HSE06-D3(BJ)//r2SCAN+rVV10 gives the reaction Ru(cymene)(chd) → Ru(cymene)* + chd (Ru(cymene)(chd) = (1,3-cyclohexadiene)(p-cymene)ruthenium) on Si(100)-(2×1):H with one H per dimer atom (1.18 nm² supercell) (remark: r2SCAN+rVV10 missed its lab check on barriers; a lower path may exist; crowded by its periodic images) a reaction barrier from the adsorbed state of 1.61 eV and a TS energy relative to separated reactants of 0.68 eV.

HSE06-D3(BJ)//r2SCAN+rVV10 gives the reaction O-H* + SiH3(NMe2) → O-SiH3* + HNMe2 (first ligand exchange) on α-cristobalite SiO2(101) with a single-silanol surface concentration of 4.9 × 10¹⁴ cm⁻² (1.63 nm² supercell) (remark: r2SCAN+rVV10 missed its lab check on barriers) a reaction barrier with respect to the adsorbed initial state of 0.36 eV, an ETS relative to the separated reactants of -0.39 eV, a reverse activation barrier Ea,r with respect to the adsorbed products of 1.01 eV and an overall barrier Eb (biggest climb from any state to a downstream state, up to and including desorption) of 0.75 eV.